Simulation summary

compound, space group, case, theory, remark, result
bare W(110) slab, -, "reaction Hf(MeCp)2Me(OMe) → Hf(MeCp)2(OMe)* + Me* (Hf(MeCp)2Me(OMe) = methoxo(methyl)bis(methylcyclopentadienyl)hafnium) at a full inhibitor layer of butanal (bound by butanal → C4H7O* + ½ H2; 4.0 per nm²), less one molecule per cell,, 1.48 nm² supercell", rev-vdW-DF2//r2SCAN+rVV10, "not checked against measurements; the inhibitors move aside, over an unknown barrier", ΔE_rxn (separated reactants → adsorbed products) 1.81 eV
two-atom system of uncharged Ne and Mg in free space, -, "lowest state identified, atoms colliding head-on, vs. initial relative kinetic energy", scalar-relativistic Hartree-Fock, not checked against measurements, internuclear separation at closest approach for E = 1 eV 1.981 angstrom; internuclear separation at closest approach for E = 3 eV 1.544 angstrom; internuclear separation at closest approach for E = 10 eV 1.247 angstrom; internuclear separation at closest approach for E = 30 eV 1.020 angstrom; internuclear separation at closest approach for E = 100 eV 0.782 angstrom; internuclear separation at closest approach for E = 300 eV 0.515 angstrom
diamond cubic Si, "Fd-3m, cubic", "interstitial rhodium, charge 0, spin 1/2, about C2v symmetry, nucleus: Si with 4 Si at 2.35 to 2.36 Å, 4.53 Å from the atom with the most spin, mean of 4 alike", HSE06, sensitive to the k-mesh; the isotropic part lacks core polarization, ²⁹Si HFC Axx (principal value of smallest magnitude) -12.6 MHz; median-magnitude eigenvalue of A(²⁹Si) -13.2 MHz; largest-magnitude principal value of the ²⁹Si hyperfine tensor -19.3 MHz
reaction MoO(PhEt)* → MoO* + PhEt* on Mo(110), -, PhEt: ethylbenzene, r2SCAN+rVV10//rev-vdW-DF2, this method puts whole depositions too far uphill, energy of reaction with all species adsorbed separately 0.30 eV
the reaction CH4* → CH3* + H* on Si-terminated HfSi(210) (axes b < c < a), -, -, optB88-vdW//rev-vdW-DF2, the same calculation in rev-vdW-DF2 missed its lab check, energy barrier for the surface reaction from the adsorbed initial state 1.13 eV; ETS relative to the gas-phase reactant 0.82 eV
reaction 1/2 [RhCl3]2(g) + 3/2 H2(g) → Rh(s) + 3 HCl(g), -, -, CCSD(T) with measured sublimation enthalpies, -, reaction enthalpy at 298 K -2.50 eV
Ni(CO)* → Ni* + CO* on the Ni(111) surface, -, -, harmonic transition-state theory on r2SCAN+rVV10//rev-vdW-DF2, the same calculation in rev-vdW-DF2 missed its lab check on barriers; the saddle has no imaginary mode on a rigid slab, "log10 k_fwd (s⁻¹) at 200 °C 11.0; log10 k_fwd (s⁻¹) at 300 °C 11.3; log10 k_fwd (s⁻¹) at 400 °C 11.5; log10(k_rev/s⁻¹) at 300 °C, per site at unit coverages 12.0"
"CF2/hydroxylated m-ZrO2(-111), bridging OH density 4.5 nm⁻²", -, "coverage 0.75 per nm², reacted: split into CHOF (with OH from the surface, on Zr) and F (on Zr), 1 C-F bond opened", r2SCAN+rVV10, not checked against measurements; other products may be lower, reactive adsorption energy relative to the gas-phase molecule (negative = exothermic) -1.97 eV
"lone aluminum atom on a free-standing one-layer 1T-PtSe2 membrane with two Se vacancies, one in each face and as near each other as possible", -, -, RPBE on r2SCAN+rVV10 geometries, the same calculation in r2SCAN+rVV10 missed its lab check, "−ΔE_ads at the most stable site, relative to the free atom 4.00 eV; relative energy of the permeation transition state (reference: isolated atom) -3.27 eV; energy at the global minimum site vs. adatom on the pristine sheet -2.55 eV; transition-state energy for passing through the sheet, relative to an adatom on the pristine sheet -1.82 eV"
NH2/MgO(100) adsorption system with a bare substrate, -, "non-dissociative adsorption, θ = 0.71 nm⁻²", ωB97M-V//r2SCAN+rVV10, not checked against measurements, "electronic adsorption energy ΔE_ads, exothermic negative -0.52 eV"
anatase cell of 8 TiO2 units with zinc replacing 1 of the titanium atoms and 2 H in the interstices, -, "most stable configuration found, fully relaxed cell", LDA, the same calculation in r2SCAN+rVV10 missed its lab check; these methods wrongly put other TiO2 phases below rutile, total-energy difference (this phase minus rutile) 2.5 meV per formula unit
an O vacancy with added H near the interface of amorphous Al2O3 on amorphous InGaZn4O7, -, 0.7 Å into the amorphous Al2O3 from interface 1, HSE06, one site in one model; includes a wider rearrangement of the stack; a lower structure may be missing; the passivant doesn't stay bonded at the defect; its depth differs with its charge; not checked against measurements, "Eb(H) at constant q = +2 (vs. free H atom, Eb > 0 means bound) 0.90 eV; E_bind of H (isolated-atom reference, positive = stable against loss of the atom), EF at the amorphous InGaZn4O7 VBM 5.56 eV; dissociation energy for release of a free H atom, EF at midgap of a-InGaZn4O7 4.33 eV; energy required to remove the H atom to a free atom, with the Fermi level at the CBM of amorphous InGaZn4O7 3.09 eV"
GaEt3 adsorbed on bare RuAl(110), -, "non-dissociative adsorption, θ = 1.00 nm⁻²", r2SCAN+rVV10, "partly dissociated, with a bond stretched by over 18%; at best metastable, as a reacted form is lower in r2SCAN+rVV10", shortest Ga_ads–Ru_surf bond distance 2.53 angstrom; shortest Ga_ads–Al_surf bond distance 2.64 angstrom; shortest C_ads–Ru_surf bond distance 2.29 angstrom; shortest H_ads–Ru_surf bond distance 2.02 angstrom; largest change in Ga-C bond length on adsorption 0.414 angstrom; largest change in C-H bond length on adsorption 0.037 angstrom
methylated a-SiO2 (SiOCH model) with 2.8 Si-CH3 and 1.4 OH per nm², -, "bis(cyclopentadienyl)ruthenium adsorbed on a full inhibitor layer of acetic acid (bound by AcOH + OH* → C2H3O2* + H2O; 0.7 per nm²), 1.45 nm² supercell, gas pressure 10 Pa", transition-state theory on ωB97M-V//r2SCAN+rVV10, not checked against measurements; one patch of a glass that a learned potential made; the slab may have a lower form; with estimated vibrations, "base-10 logarithm of the equilibrium fractional coverage of the intact adsorbate at 250 °C, without reactions -7.1"
the gas-phase dissociative ionization e⁻ + LaHEt2 → LaEt2 + H⁺ + 2 e⁻, -, -, B2GP-PLYP-D3(BJ)//ωB97X-D3(BJ), not checked against measurements, reaction threshold energy from thermochemistry at 0 K 16.47 eV
"hydroxylated wurtzite ZnO(0001), with 5.6 bridging OH per nm²", -, "etch step *Zn + *OH + HBr(g) → *Zn-Br + H2O(g) (HBr turning OH into H2O), 1.08 nm² surface cell", r2SCAN+rVV10, the polar slab has an unscreened field, new Zn-Br bond length in the product 2.59 angstrom
amorphous InGaZnO4 of low density (5.53 g/cm³), -, "Ga atom (neighbours O at 1.83, 1.84, 1.86 and 1.90 Å; nearest metal Zn at 3.02 Å; 4.4 Å from the defect) at an O vacancy (charge +1; the missing O was bonded to 2 Ga and 2 Zn; nearest metals Zn at 1.8 Å, Ga at 2.1 Å, Ga at 2.4 Å, Zn at 2.6 Å and Ga at 3.1 Å)", HSE06 on r2SCAN geometries, a learned potential made the glass; this form is never the stable one in HSE06, Ns↑ − Ns↓ in the atom's PAW sphere 0.002 electrons; p-electron spin moment of the atom within its PAW sphere 0.003 electrons; atomic d spin population ρd within the PAW radius 0.001 electrons
the gas-phase reaction GeCl3(OH) → GeCl3 + OH, -, -, PBE0-D3(BJ), -, "Ge-O bond length to the leaving ligand in the reactant 1.742 angstrom; total Wiberg-Mayer bond index to the leaving ligand 0.82; relaxed force constant of the cleaved bond, before cleavage 434 N/m; Bader charge of the leaving ligand in the reactant -0.58 e; De to unrelaxed fragments 403 kJ/mol"
the gas-phase dissociation Fe(chd)(CO)2⁺ → Fe(chd)(CO)⁺ + CO, -, "chd: 1,3-cyclohexadiene", ωB97M-V//ωB97X-D3(BJ), not checked against measurements, ΔE of dissociation at 0 K 0.89 eV
wurtzite GaN, P63mc, "Ru on Ga's site, net spin 1 μB at charge 0 and 2 μB at charge -1, in a metastable form at charge -1", DD-r2SCAN, a lower electronic state was found, trap level Et − Ev (0/−1) 3.19 eV; trap depth Ec − Et (0/−1) 0.50 eV
"aqueous SiH(GeH3)(SiH3)-GeH3 + HF reaction (Si–Ge cleavage, SiGe cluster model)", -, "microsolvated by 3 extra waters, 1 mol/L etchant, associative route", B3LYP-D4/C-PCM, this method missed its lab check; ωB97M-V's barriers for Ge and SiGe are far above those from measured etch rates, free-energy increase ΔG at 25 °C between the two states identified by ωB97M-V as setting the barrier 121.5 kJ/mol
Hf0.5Zr0.5O2 (polar orthorhombic Pca2₁) doped with Sc on 6.25% of the cation sublattice and charge-balanced by vacancies on 1.56% of O sites, -, "(001) film, +1% biaxial strain, Hf15Zr15Sc2O63 SQS cell, homogeneous polarization switching via the tetragonal phase", PBEsol, not checked against measurements, "energy of the switched state referenced to the as-built state, dopants staying on the same sites 5.9 meV per formula unit; Ps = ΔP/2 along the c axis 47.6 μC/cm²"
N vacancy near the Si3N4/polar-GaN interfaces, -, "6.0 Å into the GaN from interface 2, the N face, (000-1), of GaN against Si3N4, total charge +2, reaction: H in the N vacancy → the vacancy + H on a nearby anion", HSE06 + transition-state theory with a kT/h prefactor, one path at one site in one model; the products have a lower arrangement; not checked against measurements, "log10 of the reverse-reaction rate per second with zero-point vibrational energy correction, 125 °C -1.1; log10 of the reverse-reaction rate per second with zero-point vibrational energy correction, 400 °C 4.9"
clean (100) surface of TiN, -, "(1-ethyl-1,4-cyclohexadiene)(ethylbenzene)ruthenium adsorbed on a full inhibitor layer of trimethoxy(propyl)silane (bound by Si(nPr)(OMe)3 → SiC5H13O2* + CH3O*; 1.7 per nm²), less one molecule per cell,, 1.78 nm² supercell", r2SCAN+rVV10, not checked against measurements, "adsorption energy of the intact molecule, negative when bound -1.19 eV"